First-principles data

When the (0 0 1) surface plane of Au₂Cu (space group I4/mmm, #139) (slab thickness = 16.5 Å) is calculated with r2SCAN, the DOS within ~0.2 eV of E_F is 0.252 states/eV per atom. We ran PBEsol on Sc₃PdNi₂ (space group P4/mmm, #123) and found that its DOS within ~0.2 eV of E_F is 0.607 states/eV per atom. When the (1 1 0) surface plane of BaMg₃Ga₂ (space group C2/m, #12) (slab thickness = 8.8 Å) is calculated with HSE03, the DOS within ~0.2 eV of E_F is 0.565 states/eV per atom. We ran PBEsol on HfTiSe2Te2 (space group Cm) and found that its DOS within ~0.2 eV of E_F is 0.265 states/eV per atom. When the (0 0 1) surface plane of NiTi (space group P2₁/m, #11) (slab thickness = 9.3 Å) is calculated with r2SCAN, the DOS within ~0.2 eV of E_F is 0.573 states/eV per atom. When the (0 0 1) surface plane of IrRh₂ (space group I4₁/amd, #141) (slab thickness = 11.4 Å) is calculated with PBEsol, the DOS within ~0.2 eV of E_F is 1.277 states/eV per atom. We ran PBEsol on the (1 0 0) surface plane of perovskite YRuO₃ (slab thickness = 11.6 Å) and found that its DOS within ~0.2 eV of E_F is 0.610 states/eV per atom and its max. atomic spin moment m_s is 0.000 Bohr magnetons. When Hf4Ru3Ir (space group I4/mmm) is calculated with optB88-vdW, the DOS within ~0.2 eV of E_F is 0.570 states/eV per atom. When the (0001) surface of Ag3ZnIn3 (space group P63/mmc) (4.5 Å film) is calculated with r2SCAN (remark: doubtful), the DOS within ~0.2 eV of E_F is 0.524 states/eV per atom. We ran r2SCAN on the (100) surface of SrAg2Bi2 (space group P4/nmm) (7.1 Å film) and found that its DOS within ~0.2 eV of E_F is 0.432 states/eV per atom. When the (1 0 0) surface plane of Zr₂Al₃ (space group Fdd2, #43) (slab thickness = 9.6 Å) is calculated with LDA, the DOS within ~0.2 eV of E_F is 0.747 states/eV per atom. We ran r2SCAN+SOC on the (1 1 0) surface plane of SrCa₅Mg₄ (space group P4/mmm, #123) (slab thickness = 11.1 Å) and found that its DOS within ~0.2 eV of E_F is 1.008 states/eV per atom. We ran PBEsol on the (1 0 0) surface plane of Zr₆PtPd (space group I4/mmm, #139) (slab thickness = 9.3 Å) and found that its DOS within ~0.2 eV of E_F is 1.050 states/eV per atom. We ran r2SCAN on Mg₃IrGa₃Ge₂ (space group P6̄2m, #189) and found that its DOS within ~0.2 eV of E_F is 0.364 states/eV per atom. When the (1 1 0) surface plane of Y₃Ru₂Ni (space group P4/mmm, #123) (slab thickness = 9.5 Å) is calculated with r2SCAN+rVV10, the DOS within ~0.2 eV of E_F is 0.829 states/eV per atom. When the (010) surface of Mg2PtPd3 (space group Cmmm) (12.1 Å film) is calculated with PBEsol (remark: doubtful), the DOS within ~0.2 eV of E_F is 0.606 states/eV per atom. We ran LDA on the (1 1 0) surface plane of NbCu₂Zn₃ (space group P4/mmm, #123) (slab thickness = 4.0 Å) and found that its DOS within ~0.2 eV of E_F is 0.582 states/eV per atom. We ran r2SCAN+SOC on the (010) surface of Pt5Al (space group Cmmm) (11.7 Å film) (remark: doubtful) and found that its DOS within ~0.2 eV of E_F is 0.772 states/eV per atom. We ran r2SCAN on the (0 0 1) surface plane of BaPtAl₂ (space group Cmcm, #63) (slab thickness = 3.7 Å) and found that its DOS within ~0.2 eV of E_F is 0.659 states/eV per atom. We ran HSE06 on the (1 0 0) surface plane of In₅Sn₆ (space group C2/m, #12) (slab thickness = 9.1 Å) (remark: doubtful) and found that its DOS within ~0.2 eV of E_F is 0.339 states/eV per atom. When the (100) surface of Fe3Al2B2 (space group Cmmm) (7.2 Å film) is calculated with PBEsol, the DOS within ~0.2 eV of E_F is 0.725 states/eV per atom, the degree of spin polarisation around E_F is -26.92 % and the max. atomic spin moment m_s is 2.685 Bohr magnetons. We ran TM on V₂In (space group I4/mmm, #139) and found that its DOS within ~0.2 eV of E_F is 0.728 states/eV per atom and its average Fermi velocity is 3.367 10⁵ m/s. We ran r2SCAN on the (1 1 0) surface plane of AuInSn (space group F4̄3m, #216) (slab thickness = 9.3 Å) and found that its DOS within ~0.2 eV of E_F is 0.290 states/eV per atom. When the (1 1 0) surface plane of ZrTiAg (space group I4mm, #107) (slab thickness = 8.7 Å) is calculated with v2-sregTM, the DOS within ~0.2 eV of E_F is 1.357 states/eV per atom.